## monoclinic Bi3Te2Se2 (#12)
rVV10 results
DOS near EF (about ±0.2 eV): 0.376 states/eV per atom

## LaFe2 (Fd-3m), neutral La vacancy, 24-atom cell, Fe-rich
HSE06 results
remark: doubtful: it includes the strain energy of another functional's geometry
defect formation energy: 1.18 eV

## monoclinic In5Ga2P2As5 (#8), substitutional Ge impurity at the P site (Ge_P) (next to 1 Ga and 3 In), substituted fraction x = 1/6
PET-OMAD-S (machine-learned potential) results
substitution energy E_sub: 1.26 eV

## trigonal Sc6Ag5AuAl6 (#143)
HSE06 results
DOS near EF (about ±0.4 eV): 0.269 states/eV per atom
enthalpy of mixing ΔH_mix from the P-62c end members ScAuAl and ScAgAl: -4.748 meV per atom

## Sc2CrPt9 (P4/mmm), Ta substituting for Sc, 1 in 4
r2SCAN results
substitution energy E_sub: 1.01 eV

## BaPd2Ga (R-3m), (11-20) surface, 6.6 Å film
optPBE-vdW results
calculated E_gap: 0.00 eV

## La6P3As2Bi (P-1), neutral As interstitial, 36-atom cell, from the pure elements
WC results
remark: doubtful: it includes the strain energy of another functional's geometry
defect formation energy: 0.87 eV

## orthorhombic Sr4Fe4O11 (#65), substitutional N impurity at the O site (N_O) (site 1 of 3), substituted fraction x = 1/22
HSE06 results
remark: not the ground state
substitution energy E_sub: 4.41 eV